amorphous SiO2 with 4.1 OH per nm², band of the Si-O stretch of O bonded to Hf and Si (one mode per cell) at the reacting site before the step O-H* + O-HfCl3* → (O)2HfCl2* + HCl (earlier: HfCl4 binds at O-H and loses Cl as HCl), 1.5 nm² cell | rev-vdW-DF2 (remark: such values missed their lab check in r2SCAN+rVV10; one small patch, and a learned potential made the glass) | harmonic vibrational frequency 1049 1/cm